Formula  Space group  Functional  Result
WCu2O6  P1  r²SCAN  average volume per atom 12.2 A^3/atom
VNb2N3  P-62m  r²SCAN  formation energy per atom -1.29 eV/atom